DFT results

ordered crystalline InGaZnO4, Mg interstitial migration, +2 charge state | r2SCAN | migration barrier (along [0 1 0]) 1.02 eV | upper bound on the migration barrier (within the (0 0 1) plane) 1.56 eV
anatase TiO2, As interstitial migration, +5 charge state | HSE06 (remark: this method missed its lab check) | migration barrier (in all three dimensions) 1.88 eV
CaF2 (Fm-3m), Mg migration by the vacancy mechanism, fluorite-type, on Ca's site, paired with a vacancy of Ca, charge -2 | HSE06 | migration barrier (in all three dimensions) 1.65 eV | top of the highest hop in which the guest moves 1.24 eV
zinc-blende BAs, Hf interstitial migration, neutral | RPA+ on r²SCAN's orbitals (remark: this method missed its lab check) | migration barrier (in all three dimensions) 2.31 eV